Computed values

| compound | space group | theory | largest persistent d-electron local moment in the paramagnet [μ_B] | largest instantaneous d-shell moment m_inst [μ_B] |
|---|---|---|---|---|
| B2 NiMn | Pm-3m | PBEsol+DMFT | 3.636 | 3.768 |